DFT results

1. SiC (carborundum) (P-6m2), (0001) in-plane biaxial strain of +3.6%: rev-vdW-DF2 (remark: doubtful) orientationally averaged effective hole mass (harmonic average) 0.714 m_e [expt.: unstrained SiC (α, P63mc): hole mass = 1 m_e (weighted average)]
2. demicheleite-(Cl) (bismuth thiochloride), -3% uniaxial strain parallel to [010]: r²SCAN+rVV10 orientationally averaged effective hole mass (harmonic average) 0.694 m_e